Crystal  Space group  Case  Method  Remark  Result  experimental value
PtCaSi  P21/c  -  DFT (r2SCAN)  -  average DOS within approximately ±0.4 eV of the Fermi level 0.247 states/eV per atom  -
Co6Ir2CuRu6  Cm  -  PET-OMat-S (machine-learned potential)  not the ground state  K_0 210 GPa  -
Ag2GeSiS4(110) surface  Pmn21  10.3-Å-thick slab  TASK  -  ionization potential 5.67 eV  -
Sn7Si5  Pm  neutral silicon vacancy (site 4 of 5), 24-atom host supercell, Si-rich regime  optB86b-vdW  doubtful: it includes the strain energy of another functional's geometry  defect formation enthalpy ΔH_f 1.07 eV  -
AuBaO2  P63/mmc  -  r2SCAN+D3(BJ)  -  volume per atom 23.0 Å^3/atom  -
Al12Ni(001) surface  Im-3  11.2-Å-thick slab  MACE-MPA-0 (machine-learned potential)  -  γ_surf 0.90 J/m2  -
In2YRbI6  R3  neutral native yttrium interstitial, simulation box of 30 atoms  MVS  -  net μ_spin per cell 1 μB; maximum local spin moment 0.290 μB  -
ZrAg2Rb2Se2Te2  C2  neutral selenium vacancy, 36-atom supercell, referenced to the pure elements  hybrid DFT (HSE06)  -  defect formation enthalpy ΔH_f 3.46 eV  -
Pt3Al  Pm-3m  -  DFT (r2SCAN)  -  lattice parameter along the a axis 3.891 angstrom  a = 3.877 Å (L1_2)
ZrNi2Cu  I4/mmm  -  DFT (r2SCAN)  -  volume per atom 13.3 Å^3/atom  -
AuAg3Rb2Cs2S2Se2  P1  -  PET-MAD-S 1.6 (machine-learned potential)  -  volume per atom 37.0 Å^3/atom  -
Ca5MnP4  Cm  (010) surface, 8.1 Å film  DFT (r2SCAN)  not the ground state  electron affinity 3.05 eV  -
AlPt2Y(11-20) surface  R-3m  8.7-Å-thick slab  DFT (PBEsol)  -  average DOS within approximately ±0.2 eV of the Fermi level 0.565 states/eV per atom  -
In3Ir2TiZr2(010) surface  Amm2  6.4-Å-thick slab  HISS  -  vacuum work function 4.14 eV  -
RuSr3O6  R-3  -  DFT (PBEsol)  -  average DOS within approximately ±0.4 eV of the Fermi level 0.400 states/eV per atom; spin polarisation near the Fermi level 80.82 %; maximum local spin moment 1.137 μB  -
SnNi(10-10) surface  P63/mmc  13.6-Å-thick slab  r2SCAN+rVV10  -  theoretical band-gap energy 0.00 eV  -
TiZr2N  Immm  -  MACE-MPA-0 (machine-learned potential)  -  E_form -0.94 eV/atom  -
InCuAu(001) surface  I4/mmm  13.6-Å-thick slab  r2SCAN+SOC  -  average DOS within approximately ±0.2 eV of the Fermi level 0.332 states/eV per atom  -
Ag2FeLa5(010) surface  Pbam  6.1-Å-thick slab  hybrid DFT (HSE06)  -  theoretical band-gap energy 0.00 eV  -
CoRhP(100) surface  P4/nmm  8.8-Å-thick slab  PBEsol+DMFT  -  theoretical band-gap energy 0.00 eV  -
Pt12W  Im-3  neutral carbon at an interstitial site, 26-atom host supercell, W-rich regime  SevenNet-l3i5 (machine-learned potential)  -  defect formation enthalpy ΔH_f 1.97 eV  -
In3Cu2RhMg3  -  (10-10) film, slab thickness of about 13 Å, indexed in the ordered cell, In atoms nearest the surface replaced with Hg  DFT (PBEsol)  -  mean distance to the closest neighbouring atom 2.683 angstrom; thickness t measured between outermost atomic centres 11.49 angstrom; first-neighbor distance from a substitutional site to the film's host atoms 2.684 angstrom  -
AlCoVTi(110) surface  F-43m  4.2-Å-thick slab  PBEsol+SOC  -  vacuum work function 4.23 eV  -
V2MgO6  C2/m  neutral native magnesium interstitial, simulation box of 27 atoms  DFT (r2SCAN)  -  maximum displacement of a host atom from its unrelaxed position 0.444 angstrom  -
beta-Nb2C  -  zirconium substituting for niobium, sublattice concentration 1/18  DFT (r2SCAN)  -  lattice parameter along the a axis 5.446 angstrom; c 4.971 angstrom; average distance from the dopant site to its 3 nearest neighbors 2.268 angstrom; ΔV/V (per-atom volumes) 1.040 %  -
Hf3Te2  I4/mmm  iridium substituting for hafnium (10-fold site), sublattice concentration 1/15  MS0  -  average DOS within approximately ±0.4 eV of the Fermi level 0.528 states/eV per atom  -
Pt3IrLa2Si4  P-4m2  -  DFT (r2SCAN)  -  average DOS within approximately ±0.4 eV of the Fermi level 0.455 states/eV per atom  -
SnYCsCl6(11-20) surface  P312  14.3-Å-thick slab  DFT (PBEsol)  -  mean distance to the closest neighbouring atom 2.669 angstrom; slab thickness d between the centres of the outermost atoms 13.71 angstrom; closest atom–atom distance 2.472 angstrom  -
Zr6NbBi  Amm2  -  DFT (PBEsol)  -  volume per atom 21.7 Å^3/atom  -
RuCo6  R-3m  Ni substituting for Ru, 25% Ni  DFT (r2SCAN)  -  average DOS within approximately ±0.4 eV of the Fermi level 0.831 states/eV per atom; spin polarisation near the Fermi level -51.95 %; net μ_spin per cell 47.33 μB; maximum local spin moment 2.007 μB  -
BiHfSc  P4/nmm  -  EV93  -  average DOS within approximately ±0.4 eV of the Fermi level 0.812 states/eV per atom  -
Sn2Cu4Be2PS7  Imm2  near configuration  TM  doubtful: it includes the strain energy of another functional's geometry  defect–defect interaction energy (negative if attractive) 0.123 eV  -